First-principles data

Hf2SiAsTe2 (P-4m2) by r2SCAN → phonon-limited resistivity at 300 K along the most conductive direction (r2SCAN) 11.19 μΩ·cm